Simulation summary

According to G0W0@ωB97X-D3(BJ)//ωB97X-D3(BJ), gaseous S(NH2)2 (name: diamidosulfur) (remark: not checked against measurements) has a BE of occupied level 8 (levels counted from the highest, degeneracies grouped) of 21.2 eV, a BE of occupied level 9 (levels counted from the highest, degeneracies grouped) of 27.3 eV and a BE of occupied level 10 (levels counted from the highest, degeneracies grouped) of 28.8 eV.